## hafnium oxide (space group #29), Ti(Hf)–H(i) pair, charge 0, spin 1/2, about C1 symmetry, nucleus: Ti with 7 O at 2.08 to 2.34 Å and 1 H at 2.30 Å, part of the defect and with the most spin
HSE results
remark: transition-metal guests' couplings missed their lab check; the electron may be partly the host's own; the orbital term is left out, and may be large
dipolar hyperfine constant T for ⁴⁷Ti (A∥ = a_iso + 2T): 17.4 MHz

## MgO (space group Fm-3m), Li on Mg's site next to Ti on Mg's site, charge 0, spin 1/2, about Cs symmetry, nucleus: Ti with 6 O at 1.97 to 2.13 Å, part of the defect and with the most spin
PBEsol on HSE06 geometries results
remark: transition-metal guests' couplings missed their lab check; the orbital term is left out, and may be large
dipolar hyperfine constant T for ⁴⁷Ti (A∥ = a_iso + 2T): 16.1 MHz